Within DFT-PBE, cubic ScN (under +2.25% shear between [001] and [110]) is found to have an energy relative to the unstrained structure of 2.967 meV atom⁻¹ and a shear stress of 3.695 GPa.

cotunnite (PbCl₂) (+0.75% equibiaxial strain in (010)) was studied in PBE0@PBE, where its calculated band-gap energy equals 5.52 eV. Experiment gives unstrained PbCl2 (orthorhombic, Pnma) a band gap of 4.86 eV (5 K, from n=1 and n=2 excitons, assumed hydrogenic, exciton series).

MnFe₂Ni [P4mm] was studied in PET-OMat-S (machine-learned potential), where its B0 equals 89 GPa.

LiScS₂ [R3̄m] (-1% equibiaxial strain in (0001)) was studied in DFT-r2SCAN, where its energy relative to the unstrained structure equals 1.834 meV atom⁻¹ and its mean in-plane stress (negative in compression) equals -1.671 GPa.